First-principles data

With rev-vdW-DF2, we obtain for trimethyl(pyrrolidino)silane adsorbed on bare RuO2(110) (coverage 0.85 per nm², intact) (remark: at best metastable, as a reacted form is lower in r2SCAN+rVV10) a shortest bond length between an N atom of the adsorbate and an Ru atom of the surface of 2.48 angstrom.

Calculations on the step along [1-10] on the (110) surface of Si2W (C11b structure, unreconstructed, one layer high, from the vicinal (2 2 -1) surface with terraces 15.6 Å wide, lowest-energy edge termination in PBEsol at midway chemical potentials, whose least coordinated atom is Si with 5 neighbours, with 1 more Si atom per period than the crystal and its terraces would have) with DFT-PBEsol (remark: the same calculation in r2SCAN+rVV10 missed its lab check; not converged with the slab's thickness or the k-mesh; the unreconstructed terrace may be unstable against steps) yield a ledge energy per edge period with μ at the mean of its pure-element bounds of -95 meV, a step energy per unit length at chemical potentials midway between the pure-element limits of -20.9 meV/Å, a step energy per repeat unit under W-rich conditions (Δμ_W = 0 relative to elemental W) of 241 meV and a step energy per repeat unit under Si-rich conditions (Δμ_Si = 0 relative to elemental Si) of -430 meV.

Calculations on the He interstitial in 4H-CSi (P6_3mc) (in the lowest form on its migration path) with hybrid DFT (HSE06) (remark: a rival form or path lies close; not checked against measurements) yield an algebraically smallest eigenvalue of Pij, the elastic dipole tensor, in the 0 charge state (positive if the crystal expands) of 3.5 eV, an intermediate eigenvalue of the elastic dipole tensor in charge state 0 (positive for lattice expansion) of 5.6 eV and a largest principal value of the elastic dipole tensor in charge state 0 (positive for lattice expansion) of 5.6 eV.

Calculations on a free pair of neutral chromium and strontium atoms (lowest electronic state found, classical scattering by the repulsive part of the potential, by centre-of-mass energy) with scalar-relativistic CCSD(T) (remark: not checked against measurements; less sure, as one determinant describes the pair poorly) yield a transport cross-section σtr at E = 100 eV of 3.93 Å², a transport cross-section σtr at E = 300 eV of 2.43 Å², a transport cross-section σtr at E = 1000 eV of 1.31 Å² and a transport cross-section σtr at E = 3000 eV of 0.651 Å².